First-principles data

According to DFT-r2SCAN, Ca2BiInO6 (P21/c) has an electrons per atom (filled shells, Bi 6s) of 1.0, a band centre from the valence band top (filled shells, Bi 6s) of -8.20 eV, an electrons per atom (filled shells, Bi 6p) of 1.1, a band centre from the valence band top (filled shells, Bi 6p) of -3.50 eV, an electrons per atom (filled shells, In 5s) of 0.6 and a band centre from the valence band top (filled shells, In 5s) of -5.08 eV.
According to DFT-r2SCAN, Sr2NpO5(OH) (P1) has an electron mass (at 2° from a) of 26 m_e.
According to DFT-HSE06, AlCr4Se8 (F-43m) has a calculated band gap of 0.00 eV.
At the r²SCAN+rVV10 level, CaGe2Br6 (C2/m) shows a field gradient Vzz (Ca) of 0.70 ×10²¹ V/m², a field gradient's asymmetry (Ca) of 0.46, a quadrupole coupling size (Ca) of 0.688 MHz, a highest NQR line (Ca) of 0.144 MHz, a field gradient Vzz (Ge) of 0.71 ×10²¹ V/m² and a field gradient's asymmetry (Ge) of 0.23.